HSE06 run on Si dangling bond (backed by three O) with added H near the interface of SiO2 on Si0.75Ge0.25(110) strained to Si, 4.3 Å into the amorphous SiO2 from interface 2 (remark: one site in one model; a lower structure may be missing; this method missed its lab check) finished: binding energy (positive if bound) relative to interstitial H 5.2 Å into the amorphous SiO2 (Fermi level at the VBM of Si0.75Ge0.25) = 2.29 eV, binding energy (positive if bound) relative to interstitial H 5.2 Å into the amorphous SiO2 (Fermi level at mid-gap of Si0.75Ge0.25) = 3.19 eV, binding energy (positive if bound) relative to interstitial H 5.2 Å into the amorphous SiO2 (Fermi level at the CBM of Si0.75Ge0.25) = 3.75 eV